According to HSE06, Nb incorporated on the Sr sublattice (Nb(Sr)) in perovskite FeSrO3 (1-in-8 replacement) (remark: doubtful: the cell isn't fully relaxed) has a ΔE_sub of -1.85 eV.
At the PET-OMat-S (machine-learned potential) level, Re incorporated on the Ti sublattice (Re(Ti)) in Heusler AlCo2Ti (space group Fm-3m, no. 225) (1-in-8 replacement) shows a ΔE_sub of 1.73 eV.
At the r2SCAN+D3(BJ) level, a neutral Nb-site vacancy (V(Nb)) in orthorhombic NbK3Se2Te2 (space group Fmm2, no. 42) (periodic cell with 32 atoms) shows a total magnetic moment per cell of 1 Bohr magnetons and a max. atomic spin moment ms of 0.236 Bohr magnetons.
According to HSE06, the (11-20) surface plane of rhombohedral ordered Cd0.2Zn0.8S0.4Te0.6 (space group R3m, no. 160) (slab thickness = 6.2 Å) has an ionization potential of 6.03 eV.